DFT results

Calculations on CsAu2Cd2 (I4/mmm) with r2SCAN+rVV10, from the Fermi surface yield a direction-averaged plasma frequency of 4.71 eV.
Calculations on Lu4ReTe2 (R-3m, No. 166) with r2SCAN+rVV10, from the Fermi surface yield a direction-averaged plasma frequency of 2.60 eV.
With r2SCAN+rVV10, from the Fermi surface, we obtain for SrNiGe2 (Cmcm, No. 63) a direction-averaged plasma frequency of 4.54 eV.
With r2SCAN+D4, from the Fermi surface, we obtain for RhTe3 (Pnma, No. 62) a direction-averaged plasma frequency of 2.65 eV.
With r2SCAN, from the Fermi surface, we obtain for Nb2V3Ga (P63/mmc) a direction-averaged plasma frequency of 3.52 eV.
With r2SCAN+rVV10, from the Fermi surface, we obtain for CaIn7N2 (P-3m1) a direction-averaged plasma frequency of 4.43 eV.
Calculations on Zr3Rh5 (Cmcm, No. 63) with r2SCAN, from the Fermi surface yield a direction-averaged plasma frequency of 2.71 eV.
With r2SCAN, from the Fermi surface, we obtain for YFeSi (P4/nmm, No. 129) a direction-averaged plasma frequency of 2.24 eV.